DFT results

[WC] KAsTe2 in P4/mbm: density of states within about 0.2 eV of the Fermi level = 0.698 states/eV per atom